Calculated properties

Crystal  Symmetry  Case  Theory  Remark  Result
c-boron nitride  -  Hfᵢ migration, path: the lowest for long-range travel, charge +2  hybrid DFT (HSE06)  not checked against measurements  lowest principal value of the migration dipole tensor, P_saddle − ⟨P_ground⟩ with the ground state averaged over its orientations (positive when it dilates the lattice) -16.3 eV; ΔP2 (ΔP1 ≤ ΔP2 ≤ ΔP3), principal values of the saddle-point elastic dipole minus the orientation-averaged ground-state dipole, positive = expansive -5.5 eV; highest principal value of the activation elastic dipole tensor (saddle point minus orientation-averaged ground state, positive for expansion) 12.6 eV
hexagonal La2O3  P-3m1  Ge on La's site next to interstitial H, charge +2, C1 symmetry, local vibrational mode: the 2nd highest of 3 found about its light atoms, a bend or wag of H across its bond to O  DFT (r2SCAN)  -  kinetic energy distribution (KED) fraction for the H atom in the defect 0.96; vibration angle of the defect's H atom with respect to the c-axis 46 deg
amorphous In-Ga-O with In:Ga = 1:1  -  In atom (bonded to 5 O at 2.07 to 2.22 Å), defect-free, quenched sample 5  r²SCAN with semicore states  such values missed their lab check, which had only other elements; a learned potential made the glass  C_Q (e²qQ/h) of ¹¹⁵In 207 MHz
anatase titania  -  titanium-site vanadium, net spin 1 μB at charge +2 and 0 μB at charge +1  HISS  the same atoms are lower as another defect; such values missed their lab check  vertical emission energy for radiative electron capture at charge state +2 1.58 eV
uncovered (111) face of iridium  -  band of the bend of IrH bonded to 9 Ir (the lower in wavenumber of 2 such; one mode per cell) at the reacting site after the step Pt(MeCp)Me3 → C9H15Pt* + H* (Pt(MeCp)Me3 dissociates at a C-H bond of the ring's methyl), 1.0 nm² cell  r²SCAN+rVV10  such values missed their lab check in r2SCAN+rVV10; the product may have lower forms  harmonic frequency 403 cm^-1; harmonic wavenumber after deuteration (H → D) 286 cm^-1
amorphous In-Ga-Zn oxide (In:Ga:Zn = 10:1:1)  -  Zn atom (bonded to 5 O; to 4 O without the defect; 3.73 Å from the defect) at an O vacancy (charge +2; the missing O was bonded to 4 In; nearest metals In at 2.0 Å, In at 2.2 Å, In at 2.3 Å, In at 2.3 Å and Ga at 3.4 Å)  LAK on r²SCAN geometries  such values missed their lab check; a learned potential made the glass; the sign means little, as η is near 1  C_Q (e²qQ/h) of ⁶⁷Zn -16.4 MHz
SnF₄ (001)  -  reaction Sn(Me2amd)* + F* + H(Me2amd)(g) → Sn(Me2amd)2* + HF(g) (Me2amd = N,N'-dimethylacetamidinate) at a top Sn atom (originally bonded to 6 F), 1.65 nm² cell  r²SCAN+rVV10  not checked against measurements  ΔE_rxn for the ligand-uptake step -0.13 eV
clean W(110) single-crystal surface  -  ordered monolayer of the carboxylic acid C9H18O2 (R-COOH → RCOO* + ½ H2, R = octyl), 4.72 molecules per nm², 1 per cell  rev-vdW-DF2  this kind of calculation missed its lab check; a carboxylate has bent over, and binds through its carbon too  film thickness from the topmost atom of the uncoated substrate to the topmost atom of the monolayer, ignoring hydrogen 10.1 Å
4H-SiC  P63mc  F on C's site next to Ti on Si's site, 4H polytype, charge 0, spin 1/2, on the hexagonal site of Si and the quasi-cubic site of C, about Cs symmetry  hybrid DFT (HSE06)  -  total spin population on the C atoms 0.13 electrons; total spin population on the F atoms 0.06 electrons; total spin population on the Si atoms 0.26 electrons; total spin population on the Ti atoms 0.55 electrons
clean Ni(111) single-crystal surface  -  ordered monolayer of the phosphonic acid C11H25O3P (R-PO(OH)2 → RPO3H* + ½ H2, R = undecyl), 4.81 molecules per nm², 1 per cell  BEEF-vdW on rev-vdW-DF2 geometries  not checked against measurements; uncertain by about 0.2 μB  adsorption-induced change in the spin magnetic moment of the ferromagnetic slab 0.2 μB per molecule
monoclinic HfO2  P21/c  Zr on Hf's site next to interstitial H, charge 0, spin 1/2, about C1 symmetry, nucleus: Hf with 7 O at 2.05 to 2.25 Å, 3.34 Å from the atom with the most spin  hybrid DFT (HSE06)  this charge is never the stable one  site spin magnetisation (Voronoi-cell integration) 0.025 electrons; local s-channel spin population (PAW-sphere projection) 0.001 electrons; integrated d spin density inside the atomic PAW sphere 0.024 electrons
cubic SrTiO₃ (Pm-3m) with H at 2.08% of the O positions and a dopant density of 1.0 × 10²¹ /cm³  -  periodic array of neutral dopants, at the undoped r2SCAN lattice, no spin-orbit coupling  HSE06 on r²SCAN geometries  this method missed its lab check  Drude effective mass of the dopant-free host with as many conduction electrons, modelled with rigid bands 0.692 mₑ; bare plasma energy for the same number of electrons in the rigid bands of the undoped host 1.45 eV
Pt (platinum)  #225  loosely packed step along the [112̄] direction on the (111) facet, unreconstructed, one layer high, from the vicinal (132) surface with terraces 5.5 Å wide  RPBE on rescaled PBEsol geometries  the same calculation in r2SCAN+rVV10 missed its lab check  energy to form one repeat length of step edge 656 meV; formation energy per unit length of step edge 134.2 meV/Å
H₂* + F* → HF* + H* over Mo(321) at an F precoverage of 10.8 per nm²  -  1.11 nm² cell  optB88-vdW//rev-vdW-DF2  the same calculation in rev-vdW-DF2 missed its lab check on clean surfaces' barriers  activation energy relative to the separately adsorbed reactants 1.07 eV; Ea,rev (from separately adsorbed products) 0.69 eV
amorphous In-Ga-O with In:Ga = 3:1  -  Ga atom (bonded to 4 O; 3.68 Å from the defect) at interstitial H (charge -1; as a hydroxyl; nearest metals Ga at 2.7 Å, Ga at 2.7 Å, In at 2.8 Å, In at 2.8 Å and Ga at 3.2 Å)  LAK on r²SCAN geometries  such values missed their lab check; a learned potential made the glass; metals trap two of the electrons, and in HSE06 such forms are almost never as stable as charge +1; includes a lasting rearrangement of the glass  nuclear quadrupole coupling constant C_Q of ⁷¹Ga 23.9 MHz
gas-phase silylation reaction CuI + SiH₂Cl₂ → Cu(SiHCl₂) + HI  -  -  PW6B95-D3(BJ)//ωB97X-D3(BJ)  not checked against measurements; the saddle lies below the separated products  enthalpy of the singlet transition state relative to the separated reactants at 298 K 77.0 kJ mol⁻¹